Computed values

Calculations on the Ta-Mo compound Ta2Mo9 (C2/m) with PET-OMat-S (machine-learned potential) yield an E_f of -0.10 eV/atom.